Compound & Symmetry & Method & Remark & Result \\
\hline
hexagonal Ag$_3$InGa$_3$ & No. 194 & PET-OMat-S (machine-learned potential) & - & C11 84.41 GPa; C12 47.72 GPa; C13 42.67 GPa; C33 85.00 GPa; C44 0.06 GPa \\
rhombohedral TiTa$_4$NbGe$_3$ & No. 146 & DFT (PBEsol) & doubtful: the cell is unstable against strain in DFT & C11 177.7 GPa; C12 144.2 GPa; C13 149.9 GPa; C33 243.0 GPa; C44 63.26 GPa \\
HgSnBi2 & Fm-3m & PET-OMAD-S (machine-learned potential) & - & C11 43.79 GPa; C12 61.56 GPa; C44 9.97 GPa \\
tetragonal Rb$_2$HgGeSe$_4$ & No. 82 & PET-OMat-S (machine-learned potential) & doubtful: the cell is unstable against strain in DFT & C11 35.33 GPa; C12 22.62 GPa; C13 14.55 GPa; C33 18.58 GPa; C44 8.06 GPa \\
trigonal Sr$_2$RhGa$_6$ & No. 164 & PET-MAD-S 1.6 (machine-learned potential) & - & C11 49.07 GPa; C12 54.80 GPa; C13 47.56 GPa; C33 95.97 GPa; C44 28.50 GPa \\
Pd2AuIn2 & P4/mbm & MACE-MPA-0 (machine-learned potential) & - & C11 86.61 GPa; C12 135.1 GPa; C13 86.01 GPa; C33 93.66 GPa; C44 41.90 GPa \\
tetragonal ordered CoGe$_{0.2}$Si$_{0.8}$ & No. 83 & PET-OMat-S (machine-learned potential) & - & C11 193.7 GPa; C12 158.8 GPa; C13 177.5 GPa; C33 209.5 GPa; C44 51.77 GPa \\
AgZn2Ga & P4/mmm & MACE-MPA-0 (machine-learned potential) & - & C11 69.15 GPa; C12 75.63 GPa; C13 57.61 GPa; C33 133.0 GPa; C44 33.18 GPa \\
trigonal ordered Cs$_{0.5}$Li$_{2.5}$Bi & No. 156 & r2SCAN meta-GGA & - & C11 46.97 GPa; C12 10.83 GPa; C13 1.90 GPa; C33 29.20 GPa; C44 -0.17 GPa; maximum zone-centre vibrational frequency of the computational cell 430.4 cm-1 \\
tetragonal RbKTlFeO$_4$ & No. 82 & MACE-MPA-0+D3(BJ) (machine-learned potential) & not the ground state & C11 90.92 GPa; C12 29.60 GPa; C13 35.80 GPa; C33 36.94 GPa; C44 18.78 GPa; maximum zone-centre vibrational frequency of the computational cell 613.0 cm-1 \\
trigonal Ni$_6$Cu$_3$Sn$_2$Sb & No. 164 & PET-OMat-S (machine-learned potential) & - & C11 231.7 GPa; C12 123.0 GPa; C13 93.53 GPa; C33 261.4 GPa; C44 27.36 GPa \\
cubic VIrCuGa & No. 216 & r2SCAN meta-GGA & doubtful: the cell is unstable against strain in DFT & C11 207.7 GPa; C12 221.8 GPa; C44 103.1 GPa \\
tetragonal BaCoGe & No. 129 & PET-OMat-S (machine-learned potential) & - & C11 59.02 GPa; C12 -6.74 GPa; C13 -2.51 GPa; C33 -1.33 GPa; C44 -0.33 GPa \\
SrCo2N2 & I4/mcm & r2SCAN meta-GGA & doubtful: the cell is unstable against strain in DFT & C11 244.2 GPa; C12 309.8 GPa; C13 29.21 GPa; C33 89.78 GPa; C44 14.33 GPa \\
SbGaO2Se & P4mm & MACE-MPA-0 (machine-learned potential) & - & C11 126.9 GPa; C12 94.94 GPa; C13 45.10 GPa; C33 120.2 GPa; C44 -2.32 GPa \\
cubic Cs$_2$LiAlH$_6$ & No. 225 & AM05 & - & C11 24.59 GPa; C12 25.34 GPa; C44 28.37 GPa \\